DFT results

Q: What does PBE+D3 give for Cu2ZnSnSe4 [I-42m] (+1.5% biaxial strain in the (100) plane, other dimensions held)?
A: The energy relative to the unstrained cell is 4.496 meV/atom and the mean in-plane stress, positive in tension is 1.902 GPa.

Q: What does r²SCAN give for ordered Ta0.25Nb0.75Se2 [P2/m]?
A: The shortest distance from Nb to its first shell of neighbours is 2.558 Å and the longest distance from Nb to its first shell of neighbours is 2.671 Å.

Q: What does r²SCAN give for Mn3Co2Ni intermetallic [P-3m1]?
A: The density of states within about 0.2 eV of the Fermi level is 0.660 states/eV per atom, the spin polarisation near the Fermi level is 77.53 % and the largest spin moment on one atom is 3.393 μB.

Task: estimate the optB88-vdW result for WMo3S8 [Imm2] (-0.5% biaxial strain in the (010) plane).
Answer: energy relative to the unstrained cell 0.768 meV/atom and mean in-plane stress, positive in tension -1.336 GPa